amorphous InGaZnO4, O atom (bonded to 1 In, 1 Ga and 1 Zn; 2.38 Å from the defect) at an O vacancy (charge +2; the missing O was bonded to 1 In and 2 Zn; nearest metals In at 2.2 Å, Zn at 2.4 Å, Zn at 2.5 Å, Ga at 2.7 Å and Ga at 2.8 Å) by r2SCAN meta-GGA (remark: not checked against measurements; a learned potential made the glass; without the cell's charged background, about 0.2 eV higher per unit of positive charge; with the core hole its sign may differ) → O 1s BE shift (initial state only) vs. mean O BE of the defect-free film 0.37 eV, initial-state O 1s core-level shift (CLS) from the same atom's binding energy in the pristine structure 0.41 eV